Relaxed structures from a DFT study of interstitial Zr at the Frank partial of vacancy type in Si (Fd-3m)

They can include metastable forms and reference structures, such as a clean host or a free molecule. Learned potentials proposed many of the starting structures, and made any amorphous part.

The host after the guest has left (Si616), relaxed in r2SCAN:
616
Lattice="21.269 -20.057 -2.2998 19.0102 20.057 1.6686 0 0 15.3992" pbc="T T T"
Si 31.876 -7.055 -0.585
Si 34.046 -6.031 -0.586
Si 34.053 -3.629 -0.602
Si 36.302 -2.781 -0.604
Si 36.464 -0.393 -0.572
Si 29.723 -10.591 -0.465
Si 27.475 -6.787 -0.492
Si 27.49 -4.41 -0.519
Si 23.014 -13.373 -0.354
Si 23.038 -11.022 -0.369
Si 25.264 -10.151 -0.412
Si 25.289 -7.793 -0.428
Si 20.742 -7.286 -0.369
Si 20.728 -4.981 -0.372
Si 16.338 -4.165 -0.35
Si 22.928 -4.207 -0.396
Si 18.577 -1.13 -0.381
Si 18.478 -17.262 -0.286
Si 20.743 -16.511 -0.315
Si 20.763 -14.161 -0.32
Si 16.224 -13.285 -0.267
Si 16.221 -10.93 -0.272
Si 18.5 -10.322 -0.319
Si 18.505 -8.007 -0.336
Si 14.02 -6.873 -0.282
Si 14.033 -4.541 -0.327
Si 22.731 -1.929 -0.315
Si 11.765 -9.701 -0.164
Si 24.836 -1.111 -0.249
Si 24.894 1.157 -0.188
Si 11.731 -7.317 -0.144
Si 7.361 -6.051 -0.064
Si 27.199 1.359 -0.063
Si 7.394 -3.633 -0.029
Si 9.662 -2.883 -0.038
Si 0.591 0.399 0.047
Si 2.834 -0.377 0.06
Si 7.316 0.443 0.139
Si 9.549 -0.344 0.243
Si 31.035 0.641 1.023
Si 30.702 -3.76 1.159
Si 30.71 -6.241 1.29
Si 32.92 -2.801 1.304
Si 13.166 -1.363 1.273
Si 33.142 -0.358 1.32
Si 28.62 -7.453 1.428
Si 15.442 -1.135 1.423
Si 39.763 -0.374 1.358
Si 37.542 0.41 1.366
Si 32.965 3.728 1.435
Si 26.383 -13.242 1.533
Si 26.408 -10.863 1.509
Si 28.585 -9.852 1.456
Si 21.905 -7.972 1.55
Si 24.132 -7.128 1.51
Si 24.132 -4.801 1.512
Si 26.327 -3.855 1.461
Si 15.427 1.13 1.52
Si 30.7 3.052 1.487
Si 32.967 6.129 1.456
Si 21.883 -17.278 1.609
Si 24.137 -16.479 1.586
Si 24.157 -14.115 1.568
Si 19.618 -13.408 1.611
Si 19.637 -11.07 1.601
Si 21.89 -10.304 1.562
Si 15.11 -7.741 1.637
Si 17.399 -7.235 1.592
Si 17.416 -4.938 1.574
Si 19.633 -4.22 1.557
Si 12.961 -3.651 1.596
Si 19.591 -1.915 1.55
Si 21.731 -1.145 1.604
Si 21.722 1.155 1.642
Si 17.534 1.955 1.587
Si 26.275 6.897 1.629
Si 28.554 7.395 1.557
Si 28.522 9.769 1.562
Si 24.087 10.977 1.631
Si 24.099 13.341 1.64
Si 17.344 -14.104 1.651
Si 12.845 -10.632 1.743
Si 15.118 -10.083 1.661
Si 26.082 -1.571 1.657
Si 23.876 1.913 1.72
Si 17.359 4.234 1.669
Si 23.956 4.187 1.655
Si 12.777 4.427 1.731
Si 26.263 4.558 1.654
Si 19.56 5.009 1.659
Si 12.807 6.804 1.743
Si 19.552 7.316 1.672
Si 14.996 7.816 1.707
Si 21.792 8.039 1.657
Si 15.029 10.175 1.71
Si 21.805 10.358 1.656
Si 17.257 11.049 1.686
Si 17.287 13.402 1.688
Si 19.542 14.191 1.673
Si 19.572 16.542 1.685
Si 21.845 17.295 1.676
Si 10.658 -6.365 1.806
Si 10.659 -3.947 1.847
Si 10.576 10.6 1.753
Si 8.413 -6.99 1.85
Si 3.982 -3.549 1.926
Si 6.252 -2.8 1.914
Si 27.727 0.121 1.92
Si 10.695 3.151 1.929
Si 6.239 3.666 1.939
Si 6.25 6.06 1.907
Si 8.427 7.062 1.868
Si 6.202 -0.386 2.041
Si 3.967 0.412 2
Si 4.005 2.805 1.958
Si 10.559 0.686 2.223
Si 29.811 -0.592 2.754
Si 29.608 -3.075 3.133
Si 12.595 -0.114 3.14
Si 31.848 -7.004 3.231
Si 34.041 -3.627 3.233
Si 36.288 -2.777 3.243
Si 34.037 -6.024 3.251
Si 36.389 -0.384 3.27
Si 34.181 0.438 3.278
Si 34.072 2.85 3.347
Si 36.336 3.59 3.313
Si 29.72 -10.577 3.375
Si 25.268 -10.145 3.44
Si 25.301 -7.784 3.427
Si 27.492 -6.768 3.374
Si 27.527 -4.384 3.368
Si 22.932 -4.212 3.449
Si 16.436 -1.899 3.366
Si 14.213 1.587 3.436
Si 29.644 4.018 3.436
Si 31.885 7.04 3.397
Si 20.729 -16.515 3.536
Si 20.757 -14.164 3.531
Si 23.011 -13.373 3.497
Si 23.04 -11.021 3.481
Si 18.488 -10.335 3.53
Si 18.499 -8.017 3.513
Si 20.739 -7.292 3.479
Si 20.729 -4.986 3.475
Si 14.03 -4.545 3.522
Si 16.335 -4.168 3.497
Si 22.754 -1.932 3.52
Si 18.574 -1.131 3.46
Si 18.551 1.169 3.507
Si 29.636 6.425 3.451
Si 25.177 10.111 3.549
Si 27.446 10.682 3.501
Si 18.457 -17.267 3.565
Si 16.197 -13.314 3.582
Si 16.206 -10.952 3.577
Si 14.017 -6.878 3.567
Si 24.867 -1.116 3.578
Si 20.698 1.938 3.558
Si 27.34 3.662 3.578
Si 13.977 3.872 3.629
Si 20.655 4.244 3.579
Si 16.164 4.828 3.603
Si 22.874 4.959 3.579
Si 16.163 7.155 3.622
Si 22.894 7.258 3.578
Si 25.184 7.763 3.558
Si 18.39 8.002 3.6
Si 18.409 10.334 3.606
Si 13.888 10.896 3.64
Si 20.662 11.102 3.586
Si 13.915 13.275 3.634
Si 20.688 13.441 3.593
Si 16.145 14.142 3.62
Si 22.965 14.143 3.572
Si 16.168 16.506 3.622
Si 18.428 17.306 3.617
Si 11.762 -9.712 3.685
Si 11.728 -7.325 3.705
Si 24.86 1.15 3.673
Si 11.674 7.497 3.681
Si 11.712 9.887 3.67
Si 7.36 -6.05 3.789
Si 7.393 -3.632 3.824
Si 9.661 -2.883 3.813
Si 27.146 1.358 3.818
Si 9.553 3.898 3.848
Si 9.568 6.329 3.792
Si 2.844 -0.378 3.925
Si 0.607 0.401 3.922
Si 7.372 2.879 3.867
Si 7.314 0.443 3.992
Si 9.548 -0.344 4.096
Si 30.752 0.384 4.909
Si 30.734 -3.858 5.085
Si 13.164 -1.364 5.121
Si 32.981 -0.41 5.115
Si 30.723 -6.299 5.172
Si 32.918 -2.848 5.164
Si 39.724 -0.374 5.206
Si 37.483 0.404 5.213
Si 28.585 -9.867 5.309
Si 28.62 -7.476 5.289
Si 26.312 -3.863 5.323
Si 15.44 -1.136 5.268
Si 30.639 2.911 5.296
Si 32.904 3.668 5.281
Si 32.933 6.085 5.305
Si 24.13 -16.483 5.435
Si 24.153 -14.12 5.417
Si 26.38 -13.248 5.382
Si 19.627 -11.081 5.45
Si 26.406 -10.871 5.359
Si 21.882 -10.312 5.41
Si 21.898 -7.98 5.399
Si 17.392 -7.243 5.44
Si 24.126 -7.135 5.36
Si 17.41 -4.945 5.42
Si 24.12 -4.809 5.364
Si 19.627 -4.226 5.401
Si 12.961 -3.653 5.445
Si 19.586 -1.92 5.386
Si 21.727 -1.15 5.432
Si 15.424 1.129 5.36
Si 17.529 1.956 5.421
Si 28.56 7.353 5.397
Si 28.525 9.741 5.408
Si 21.872 -17.282 5.457
Si 17.324 -14.122 5.5
Si 19.602 -13.42 5.46
Si 15.108 -10.097 5.51
Si 15.103 -7.752 5.486
Si 26.054 -1.583 5.518
Si 21.7 1.15 5.493
Si 17.358 4.235 5.516
Si 23.953 4.181 5.501
Si 26.263 4.546 5.503
Si 19.559 5.011 5.506
Si 26.273 6.887 5.478
Si 19.551 7.317 5.52
Si 21.79 8.042 5.504
Si 21.804 10.361 5.506
Si 17.259 11.048 5.537
Si 24.086 10.979 5.479
Si 24.098 13.342 5.49
Si 17.288 13.4 5.54
Si 19.544 14.19 5.525
Si 19.573 16.54 5.538
Si 21.846 17.295 5.529
Si 12.835 -10.65 5.592
Si 23.847 1.909 5.575
Si 12.78 4.422 5.579
Si 12.812 6.798 5.588
Si 14.998 7.814 5.556
Si 15.031 10.174 5.558
Si 10.564 10.631 5.581
Si 8.416 -7.001 5.697
Si 10.658 -6.369 5.654
Si 10.659 -3.95 5.695
Si 8.427 7.071 5.713
Si 3.982 -3.551 5.779
Si 6.251 -2.799 5.766
Si 27.698 0.095 5.816
Si 4.007 2.807 5.81
Si 10.698 3.149 5.777
Si 6.24 3.669 5.789
Si 6.251 6.065 5.754
Si 6.204 -0.386 5.898
Si 3.97 0.413 5.861
Si 10.567 0.685 6.073
Si 29.726 -0.682 6.807
Si 29.591 -3.155 7.021
Si 12.605 -0.114 6.991
Si 31.879 -7.078 7.079
Si 34.042 -6.043 7.104
Si 34.048 -3.645 7.094
Si 36.282 -2.782 7.096
Si 36.294 -0.386 7.109
Si 34.042 0.407 7.107
Si 29.723 -10.598 7.224
Si 27.482 -6.794 7.229
Si 27.502 -4.418 7.229
Si 16.431 -1.901 7.211
Si 34.028 2.823 7.196
Si 36.302 3.571 7.162
Si 31.869 7.017 7.245
Si 23.004 -13.381 7.344
Si 23.033 -11.029 7.33
Si 25.262 -10.157 7.289
Si 25.29 -7.798 7.278
Si 20.728 -7.302 7.327
Si 20.712 -4.996 7.322
Si 16.332 -4.17 7.344
Si 22.911 -4.223 7.295
Si 18.569 -1.132 7.298
Si 18.52 1.167 7.349
Si 14.226 1.586 7.287
Si 29.629 3.94 7.28
Si 29.629 6.372 7.297
Si 27.45 10.666 7.347
Si 18.437 -17.273 7.412
Si 20.715 -16.522 7.383
Si 20.748 -14.171 7.378
Si 16.182 -13.328 7.433
Si 16.196 -10.965 7.427
Si 18.478 -10.345 7.379
Si 18.49 -8.026 7.361
Si 14.014 -6.882 7.415
Si 14.028 -4.548 7.37
Si 22.706 -1.946 7.361
Si 24.809 -1.128 7.414
Si 20.657 1.94 7.394
Si 27.321 3.639 7.437
Si 20.651 4.246 7.425
Si 22.871 4.965 7.422
Si 22.891 7.262 7.424
Si 25.182 7.769 7.401
Si 25.177 10.114 7.395
Si 20.662 11.1 7.437
Si 20.687 13.44 7.445
Si 22.964 14.141 7.424
Si 11.761 -9.717 7.533
Si 24.822 1.137 7.523
Si 13.979 3.87 7.478
Si 16.165 4.826 7.454
Si 16.164 7.154 7.473
Si 11.674 7.499 7.516
Si 18.391 8 7.452
Si 11.71 9.89 7.495
Si 18.408 10.332 7.458
Si 13.886 10.897 7.483
Si 13.91 13.276 7.474
Si 16.139 14.144 7.465
Si 16.158 16.508 7.468
Si 18.419 17.305 7.465
Si 11.726 -7.329 7.553
Si 7.362 -6.053 7.634
Si 9.568 6.33 7.634
Si 7.395 -3.634 7.671
Si 9.663 -2.884 7.662
Si 27.103 1.335 7.694
Si 7.376 2.88 7.715
Si 9.555 3.899 7.694
Si 2.823 -0.378 7.774
Si 0.573 0.397 7.771
Si 7.324 0.443 7.84
Si 9.555 -0.346 7.944
Si 30.765 -3.985 8.901
Si 30.748 -6.385 9.004
Si 32.907 -2.882 9.024
Si 13.173 -1.363 8.973
Si 32.915 -0.44 9.021
Si 30.657 0.287 8.959
Si 28.619 -7.509 9.135
Si 15.45 -1.136 9.122
Si 39.677 -0.374 9.053
Si 37.409 0.398 9.062
Si 32.871 3.642 9.137
Si 26.379 -13.256 9.229
Si 26.402 -10.882 9.207
Si 28.585 -9.891 9.156
Si 21.888 -7.987 9.247
Si 24.112 -7.148 9.209
Si 24.094 -4.824 9.211
Si 19.619 -4.228 9.25
Si 26.278 -3.886 9.172
Si 19.564 -1.922 9.233
Si 15.431 1.13 9.219
Si 30.602 2.859 9.192
Si 32.915 6.066 9.156
Si 28.565 7.329 9.246
Si 21.875 -17.283 9.299
Si 24.131 -16.486 9.28
Si 17.323 -14.12 9.349
Si 24.151 -14.123 9.264
Si 19.601 -13.422 9.308
Si 19.624 -11.084 9.298
Si 21.877 -10.318 9.259
Si 15.101 -7.752 9.334
Si 17.39 -7.244 9.289
Si 17.404 -4.947 9.27
Si 12.964 -3.651 9.295
Si 21.698 -1.149 9.276
Si 21.642 1.151 9.326
Si 17.538 1.953 9.284
Si 23.944 4.193 9.346
Si 26.253 4.57 9.343
Si 26.269 6.901 9.321
Si 28.528 9.725 9.256
Si 24.087 10.975 9.329
Si 24.1 13.338 9.339
Si 12.834 -10.649 9.441
Si 15.108 -10.097 9.359
Si 25.959 -1.613 9.356
Si 23.771 1.926 9.388
Si 17.36 4.232 9.368
Si 12.779 4.426 9.426
Si 19.561 5.007 9.358
Si 12.808 6.804 9.433
Si 19.552 7.314 9.371
Si 14.996 7.817 9.405
Si 21.792 8.038 9.356
Si 15.025 10.178 9.407
Si 21.805 10.357 9.356
Si 10.58 10.583 9.428
Si 17.255 11.05 9.386
Si 17.281 13.403 9.389
Si 19.538 14.191 9.374
Si 19.565 16.542 9.388
Si 21.84 17.294 9.379
Si 8.416 -6.997 9.543
Si 10.659 -6.367 9.502
Si 10.662 -3.948 9.545
Si 3.982 -3.553 9.625
Si 6.252 -2.801 9.612
Si 10.698 3.151 9.625
Si 6.24 3.664 9.636
Si 6.251 6.058 9.602
Si 8.428 7.057 9.56
Si 6.208 -0.387 9.739
Si 27.612 0.019 9.664
Si 3.974 0.41 9.698
Si 4.007 2.804 9.655
Si 10.568 0.685 9.922
Si 29.513 -0.996 10.705
Si 29.565 -3.377 10.789
Si 12.605 -0.114 10.841
Si 31.884 -7.09 10.943
Si 34.037 -6.036 10.968
Si 34.038 -3.631 10.967
Si 36.273 -2.777 10.954
Si 36.244 -0.381 10.991
Si 33.967 0.421 11.017
Si 36.298 3.572 11.014
Si 29.722 -10.602 11.078
Si 25.255 -10.174 11.138
Si 25.273 -7.823 11.126
Si 27.46 -6.85 11.072
Si 27.46 -4.498 11.064
Si 22.899 -4.222 11.144
Si 16.441 -1.898 11.069
Si 14.222 1.589 11.139
Si 34.016 2.838 11.055
Si 31.869 7.018 11.097
Si 20.729 -16.518 11.228
Si 20.753 -14.169 11.225
Si 23.006 -13.384 11.193
Si 23.028 -11.035 11.179
Si 18.49 -10.332 11.229
Si 18.494 -8.017 11.211
Si 20.729 -7.298 11.177
Si 20.706 -4.994 11.172
Si 14.032 -4.543 11.221
Si 16.337 -4.167 11.198
Si 22.661 -1.95 11.21
Si 18.581 -1.132 11.163
Si 18.538 1.168 11.216
Si 29.629 3.915 11.173
Si 29.633 6.359 11.161
Si 25.178 10.111 11.248
Si 27.45 10.672 11.187
Si 18.459 -17.268 11.253
Si 16.211 -13.297 11.286
Si 16.212 -10.941 11.277
Si 14.018 -6.877 11.265
Si 24.745 -1.116 11.256
Si 24.723 1.151 11.319
Si 20.682 1.937 11.271
Si 27.305 3.685 11.275
Si 13.976 3.875 11.329
Si 20.653 4.243 11.279
Si 16.165 4.827 11.303
Si 22.873 4.96 11.279
Si 16.162 7.154 11.322
Si 22.894 7.258 11.278
Si 25.184 7.765 11.256
Si 18.39 7.999 11.301
Si 18.407 10.331 11.305
Si 13.886 10.897 11.34
Si 20.661 11.099 11.286
Si 13.909 13.278 11.335
Si 20.687 13.438 11.292
Si 16.136 14.147 11.319
Si 22.964 14.14 11.271
Si 16.153 16.512 11.324
Si 18.412 17.305 11.317
Si 11.763 -9.708 11.382
Si 11.73 -7.322 11.403
Si 26.98 1.411 11.423
Si 11.677 7.49 11.372
Si 11.715 9.875 11.355
Si 7.362 -6.052 11.483
Si 7.395 -3.634 11.52
Si 9.664 -2.883 11.511
Si 9.555 3.896 11.544
Si 9.568 6.325 11.486
Si 2.833 -0.38 11.606
Si 0.589 0.397 11.591
Si 7.375 2.878 11.564
Si 7.32 0.442 11.688
Si 9.553 -0.345 11.793
Si 30.75 -3.996 12.751
Si 13.171 -1.363 12.823
Si 30.748 -6.389 12.867
Si 32.885 -2.84 12.893
Si 39.729 -0.375 12.875
Si 37.49 0.404 12.87
Si 28.585 -9.891 13.01
Si 28.618 -7.51 12.986
Si 26.275 -3.85 12.997
Si 15.448 -1.134 12.973
Si 32.969 -0.374 13.049
Si 32.932 3.718 13.012
Si 32.951 6.118 13.013
Si 24.134 -16.485 13.131
Si 24.152 -14.122 13.115
Si 26.38 -13.255 13.082
Si 19.636 -11.071 13.149
Si 26.403 -10.882 13.059
Si 21.886 -10.308 13.11
Si 21.894 -7.977 13.097
Si 17.4 -7.233 13.141
Si 24.117 -7.135 13.056
Si 17.415 -4.937 13.124
Si 24.099 -4.807 13.055
Si 19.63 -4.22 13.107
Si 12.964 -3.651 13.145
Si 19.584 -1.914 13.103
Si 15.427 1.131 13.069
Si 17.535 1.954 13.138
Si 28.559 7.366 13.084
Si 28.525 9.75 13.097
Si 21.878 -17.281 13.15
Si 17.348 -14.101 13.199
Si 19.62 -13.408 13.159
Si 15.123 -10.076 13.21
Si 15.112 -7.735 13.186
Si 25.937 -1.568 13.175
Si 21.723 -1.146 13.156
Si 29.475 -0.898 13.175
Si 21.697 1.155 13.207
Si 30.668 3.019 13.174
Si 17.359 4.233 13.218
Si 23.951 4.185 13.205
Si 26.257 4.563 13.212
Si 19.561 5.008 13.209
Si 26.273 6.899 13.181
Si 19.552 7.315 13.221
Si 21.792 8.039 13.206
Si 21.805 10.358 13.206
Si 17.256 11.048 13.235
Si 24.087 10.976 13.179
Si 24.099 13.339 13.188
Si 17.285 13.4 13.237
Si 19.541 14.189 13.222
Si 19.57 16.54 13.233
Si 21.844 17.293 13.224
Si 12.849 -10.619 13.293
Si 27.491 0.188 13.343
Si 23.844 1.914 13.286
Si 12.778 4.426 13.28
Si 12.807 6.804 13.291
Si 14.996 7.815 13.256
Si 15.027 10.175 13.259
Si 10.581 10.575 13.286
Si 8.415 -6.994 13.394
Si 10.659 -6.365 13.353
Si 10.661 -3.947 13.395
Si 8.428 7.054 13.413
Si 3.983 -3.552 13.474
Si 6.252 -2.8 13.461
Si 3.968 0.41 13.544
Si 4.005 2.804 13.504
Si 10.697 3.151 13.477
Si 6.239 3.663 13.486
Si 6.249 6.056 13.453
Si 6.203 -0.386 13.588
Si 10.565 0.686 13.773
Si 30.978 0.676 13.929
Si 29.517 -3.106 14.522
Si 12.601 -0.113 14.691
Si 34.287 0.427 14.834
Si 16.438 -1.896 14.92
Si 34.094 2.849 14.898
Si 36.349 3.592 14.864
Si 14.22 1.588 14.99
Si 29.637 4.11 15.033
Si 29.63 6.485 15.018
Si 31.889 7.059 14.95
Si 27.448 10.677 15.04
Si 18.54 1.169 15.066
Si 20.684 1.939 15.122
Si 27.348 3.676 15.134
Si 20.655 4.244 15.131
Si 22.874 4.96 15.13
Si 22.894 7.259 15.128
Si 25.183 7.769 15.108
Si 25.178 10.115 15.099
Si 20.662 11.1 15.136
Si 20.688 13.439 15.142
Si 22.965 14.141 15.121
Si 13.976 3.874 15.18
Si 16.164 4.827 15.154
Si 16.163 7.154 15.173
Si 11.674 7.497 15.229
Si 18.39 8 15.151
Si 11.712 9.885 15.219
Si 18.408 10.332 15.156
Si 13.887 10.895 15.19
Si 13.914 13.274 15.186
Si 16.142 14.143 15.165
Si 16.165 16.507 15.167
Si 18.424 17.305 15.161
Si 9.567 6.329 15.341
Si 7.372 2.879 15.415
Si 9.553 3.898 15.396
